DFT results

Q: What does r²SCAN give for the (021) surface of HfAu3 in Pmmn?
A: The O adsorption energy (r2SCAN) is -0.871 eV.

Task: estimate the r²SCAN result for the (110) surface plane of nickel palladium telluride NiPd2Te2 in Ibam, No. 72 (slab: large).
Answer: O adsorption energy (r2SCAN) 1.862 eV

Q: What does r²SCAN give for the (110) surface of Ni2TaGa in Fm-3m?
A: The O adsorption energy (r2SCAN) is -2.131 eV.

Task: estimate the r²SCAN result for the (001) surface plane of Co3RuGa4 intermetallic in Pmmm, No. 47.
Answer: O adsorption energy (r2SCAN) -0.026 eV